Simulation summary

Q: What does GGA-PBEsol give for Nb3Ti7 [C2/m, No. 12]?
A: The unit cell dimension a is 13.59 Å, the length of lattice vector b is 4.594 Å, the cell length c is 5.624 Å, the ρ is 6.087 g/cc, the ⟨dNN⟩ is 2.704 Å and the lattice parameter β (conventional cell) is 107.4 °.